DFT results

Q: What does LAK on r2SCAN geometries give for an O atom (bonded to 4 In at 2.16 to 2.24 Å) in amorphous In-Ga-Zn-O (In:Ga:Zn = 5:1:6) (defect-free, melt-quenched sample 6) (remark: such values missed their lab check; a learned potential made the glass)?
A: The ¹⁷O C_Q is -1.39 MHz.

Task: estimate the r2SCAN with semicore states result for an O atom (bonded to 1 Ga and 2 Zn at 1.82 to 2.01 Å) in amorphous Ga-Zn oxide (Ga:Zn = 5:1) (defect-free, quenched sample 6) (remark: such values missed their lab check; a learned potential made the glass).
Answer: ¹⁷O C_Q 5.41 MHz

Task: estimate the LAK on r2SCAN geometries result for an O atom (bonded to 3 Ga at 1.79 to 1.99 Å) (the lower in coupling of 2 such) in am-Ga2O3 (defect-free, melt-quenched sample 6) (remark: such values missed their lab check; a learned potential made the glass).
Answer: ¹⁷O C_Q 4.50 MHz

Task: estimate the r2SCAN with semicore states result for an O atom (bonded to 2 In and 1 Ga at 1.82 to 2.13 Å) in amorphous In-Ga-Zn oxide (In:Ga:Zn = 2:3:1) (defect-free, quenched sample 4) (remark: such values missed their lab check; a learned potential made the glass).
Answer: ¹⁷O C_Q 5.16 MHz

Task: estimate the r2SCAN with semicore states result for an O atom (bonded to 3 Ga at 1.92 to 2.09 Å) in indium gallium oxide (amorphous, 1 In per 2 Ga) (defect-free, melt-quenched sample 5) (remark: such values missed their lab check; a learned potential made the glass).
Answer: ¹⁷O C_Q -3.39 MHz

Q: What does LAK on r2SCAN geometries give for an O atom (bonded to 1 In, 1 Ga and 1 Zn at 1.89 to 2.12 Å) in amorphous In-Ga-Zn-O (In:Ga:Zn = 2:1:3) (defect-free, melt-quenched sample 7) (remark: such values missed their lab check; a learned potential made the glass)?
A: The ¹⁷O C_Q is 5.36 MHz.

Task: estimate the LAK on r2SCAN geometries result for an O atom (bonded to 4 In; 3.19 Å from the defect) at interstitial H (charge +1; as a hydroxyl; nearest metals In at 2.7 Å, Zn at 2.7 Å, Zn at 2.8 Å, In at 2.8 Å and In at 2.9 Å) in amorphous In-Ga-Zn oxide (In:Ga:Zn = 4:1:1) (remark: such values missed their lab check; a learned potential made the glass).
Answer: ¹⁷O C_Q -2.85 MHz

Task: estimate the HSE06 on r2SCAN geometries result for an O atom (bonded to 4 In; 2.98 Å from the defect) at interstitial H (charge -1; as H on metal; nearest metals In at 1.9 Å, In at 2.0 Å, Zn at 2.9 Å, In at 3.1 Å and In at 3.1 Å) in indium zinc oxide (amorphous, 2 In per 1 Zn) (remark: such values missed their lab check; a learned potential made the glass; usually not the lowest form at this charge; the sign means little, as η is near 1).
Answer: ¹⁷O C_Q 1.88 MHz